| Compound | Space group | Case | Method | N(E) within ~0.4 eV of EF [states/eV per atom] |
|---|---|---|---|---|
| Ti8CN4 | R-3m | neutral N vacancy (site 1 of 2), 26-atom cell | HSE06 | 0.454 |